Calculated properties

With PBE, we obtain for the arsenopyrite-type CoSb2(001) surface (11.7 Å film) a density of states within about 0.2 eV of the Fermi level of 0.642 states/eV per atom.

With RPBE, we obtain for a slab model of the (010) surface of TiRe (about 9 Å thick ({110} on the underlying cubic axes)) a density of states within about 0.2 eV of the Fermi level of 1.227 states/eV per atom.

Calculations on the PtNiAl3(11-20) surface (space group P3m1) (8.2 Å film) with r²SCAN yield a density of states within about 0.2 eV of the Fermi level of 0.316 states/eV per atom.

With PBEsol, we obtain for the (101) surface of ThCr2Si2-type LaCo2P2 (space group I4/mmm) (7.1 Å film) a density of states within about 0.2 eV of the Fermi level of 0.611 states/eV per atom and a largest spin moment on one atom of 0.000 μB.

With LDA, we obtain for the Cu(110) surface (space group Fm-3m) (8.8 Å film) a density of states within about 0.2 eV of the Fermi level of 0.292 states/eV per atom.

Calculations on NbMo2 (space group P-3m1) with WC yield a density of states within about 0.2 eV of the Fermi level of 0.547 states/eV per atom.

With PBEsol, we obtain for the TiMoN2(10-10) surface (space group P-3m1) (7.4 Å film) a density of states within about 0.2 eV of the Fermi level of 0.561 states/eV per atom.

With PBEsol, we obtain for the NiAs-type CrSb(11-20) surface (3.9 Å film) a density of states within about 0.2 eV of the Fermi level of 0.465 states/eV per atom and a largest spin moment on one atom of 3.133 μB.

Calculations on fcc Au with WC yield a density of states within about 0.2 eV of the Fermi level of 0.283 states/eV per atom and a mean Fermi velocity of 13.40 10⁵ m/s.

Calculations on RuIr (space group C2/m) with PBEsol yield a density of states within about 0.2 eV of the Fermi level of 0.895 states/eV per atom and a mean Fermi velocity of 6.592 10⁵ m/s.

With SCAN, we obtain for TaAl (space group P4/mmm) a density of states within about 0.2 eV of the Fermi level of 0.333 states/eV per atom and a mean Fermi velocity of 6.465 10⁵ m/s.

With PBEsol, we obtain for the (110) surface of ZrCd2 (space group I4/mmm) (8.8 Å film) a density of states within about 0.2 eV of the Fermi level of 0.865 states/eV per atom.

Calculations on the IrCoAl2(110) surface (space group Fm-3m) (4.1 Å film) with RPBE yield a density of states within about 0.2 eV of the Fermi level of 1.121 states/eV per atom.

Calculations on a (100) film of Pt2GeSi (about 7 Å thick (on the ordered crystal's own axes), with Sn for the outermost Ge) with LDA yield a density of states within about 0.2 eV of the Fermi level of 0.388 states/eV per atom.

Calculations on the MnP-type PdSi(010) surface (space group Pnma) (5.2 Å film) with PBE yield a density of states within about 0.2 eV of the Fermi level of 0.387 states/eV per atom.

Calculations on a two-dimensional (2D) nanosheet of TaSSe (space group R3m) (3 layers) with LDA yield a density of states within about 0.2 eV of the Fermi level of 0.777 states/eV per atom.

Calculations on PbSiGe2 (space group R3m) with LDA yield a density of states within about 0.2 eV of the Fermi level of 0.162 states/eV per atom and a mean Fermi velocity of 6.189 10⁵ m/s.

Calculations on the L11 PtCu(11-20) surface (8.2 Å film) with optB86b-vdW yield a density of states within about 0.2 eV of the Fermi level of 0.854 states/eV per atom.

Calculations on the Y2GaSn2As(010) surface (space group Amm2) (6.6 Å film) with PBEsol yield a density of states within about 0.2 eV of the Fermi level of 0.710 states/eV per atom.

With PBE, we obtain for the δ-TiN(001) surface (8.5 Å film) a density of states within about 0.2 eV of the Fermi level of 0.537 states/eV per atom.

With r2SCAN+rVV10, we obtain for the WGe2(001) surface (space group I4/mmm) (16.4 Å film) a density of states within about 0.2 eV of the Fermi level of 0.498 states/eV per atom.

Calculations on the (110) surface of B2 NiAl (space group Pm-3m) (12.3 Å film) with WC yield a density of states within about 0.2 eV of the Fermi level of 0.492 states/eV per atom.

Calculations on the (100) surface of MnFeNi (space group I4mm) (6.1 Å film) with PBEsol (remark: doubtful) yield a density of states within about 0.2 eV of the Fermi level of 1.290 states/eV per atom, a spin polarisation near the Fermi level of -24.29 % and a largest spin moment on one atom of 2.999 μB.

Calculations on a slab model of the (001) surface of Cr (about 10 Å thick, with Mn for the outermost Cr) with PBE (remark: doubtful) yield a density of states within about 0.2 eV of the Fermi level of 0.522 states/eV per atom, a spin polarisation near the Fermi level of 7.20 % and a largest spin moment on one atom of 3.301 μB.